Calculated properties

Calculations on the lanthanum monoselenide–silicon (111) interface with r2SCAN with HSE06 band edges (remark: this method failed its lab check) yield an electron barrier of 0.80 eV and a hole barrier of 0.32 eV. Calculations on P4/mmm TiAlN2(001) [rock salt (100)] on P42/mnm SnO2(110) with r2SCAN+rVV10 with HSE06 band edges (remark: this method failed a lab check: a barrier's change between two metals on one substrate) yield an electron barrier of -0.72 eV and a hole barrier of 3.58 eV. Calculations on the interface between a-Ti$_{0.7}$Mg$_{0.3}$O$_{1.7}$ and 4H-SiC with r2SCAN with hybrid band edges (remark: a learned potential made the glass; this method failed a lab check: barrier for electrons) yield an electron barrier of -0.212 eV. With r2SCAN with HSE06 band edges, we obtain for the ScCu–indium phosphide (110) interface (remark: this method failed its lab check) an electron barrier of 0.24 eV and a hole barrier of 1.10 eV.